formula; case; theory; remark; result
NO adsorbed on bare Ru(0001); coverage 0.99 per nm², intact; r²SCAN+rVV10; -; "shortest bond from adsorbate N to surface Ru 2.02 Å; largest change in N-O bond length on adsorption 0.074 Å"
SiH(NMe2)3 adsorbed on bare RuAl(110); undissociated, 1.00 molecules/nm²; rev-vdW-DF2; at best metastable, as a reacted form is lower in r2SCAN+rVV10; shortest bond from adsorbate N to surface Ru 2.33 Å
SiMe3(NHSiMe3) adsorbed on bare RuO2(110); undissociated, 0.85 molecules/nm²; rev-vdW-DF2; -; shortest bond from adsorbate N to surface Ru 2.38 Å